low-density non-crystalline InGaZnO4 (mass density 5.53 g/cm³), In atom (neighbours O at 2.02, 2.10, 2.18 and 2.23 Å; H at 1.88 Å; nearest metal In at 3.24 Å; 1.88 Å from the defect) at an O vacancy holding two H (charge 0; as two H on metals; the missing O was bonded to 4 In; nearest metals In at 2.1 Å, In at 2.3 Å, In at 2.3 Å, In at 2.5 Å and Zn at 3.5 Å) / HSE06 ΔSCF on r2SCAN geometries (remark: not checked against measurements; a learned potential made the glass; the structure isn't a minimum in HSE06) / In 3d core-level binding energy shift relative to the In average in the defect-free film: 0.20 eV